DFT results

RPBE on rescaled r²SCAN geometries predicts that cleavage fracture along a (100) sheet of C_i defects in Mo (molybdenum) [Im-3m, No. 229] (2.52 C atoms/nm² (1 per 4 primitive surface cells), charge-neutral supercell, cleaved between atomic layers 1.58 Å apart) (remark: not checked against measurements; may be of another magnetic state) has a change in relaxed ideal work of fracture per C atom (energy at the new surface minus that in the bulk, negative if embrittling) of -2.39 eV, a relative change in relaxed work of separation with respect to the pure crystal of -15.9 % and a relaxed cleavage energy (sum over both faces) of 5.01 J/m2.